First-principles data

In2Al3P5 (I-4m2) was studied in r²SCAN, where its lattice parameter a equals 3.989 Å and its lattice parameter c equals 28.27 Å.
Na substituting for Sr (12-fold site) in Ruddlesden–Popper Sr3Ti2O7 (I4/mmm) (1 in 6) was studied in mTASK, where its M_tot per cell equals 1 μ_B and its maximum site-projected spin moment equals 0.213 μ_B.
The (110) surface of Ti2InAl (P4/mmm) (6.1 Å film) was studied in v2-sregTM, where its average DOS within approximately ±0.2 eV of the Fermi level equals 1.219 states/eV per atom.
Within PBEsol, CaMg2Pt (Pnma) is found to have an average DOS within approximately ±0.4 eV of the Fermi level of 0.476 states/eV per atom.
A C_N (q = 0) center (site 1 of 2) in Zr4Nb2C3N3 (C2/m) (calculated in a cell of 36 atoms) was studied in r²SCAN+rVV10, where its average DOS within approximately ±0.4 eV of the Fermi level equals 0.261 states/eV per atom.
Within LAK, the (100) surface plane of Rb2AgAuH6 (I4/mmm) (slab thickness = 5.8 Å) is found to have a computed minimum direct energy gap of 3.505 eV.
YScIn2N4 (P21/m) was studied in r²SCAN0, where its computed width of the largest electronic gap close to E_F equals 3.212 eV and its computed occupied-unoccupied gap equals 3.212 eV.
An I_Cl center (site 2 of 2) in Cu2SnCl6 (R3) (1/24 substitution) was studied in r²SCAN+D3(BJ), where its substitution energy equals 0.77 eV.